DFT results

formula, space group, functional, distance to the next valence band of its spin [eV]
Sm3CoAlS7, P6_3, r²SCAN, 0.02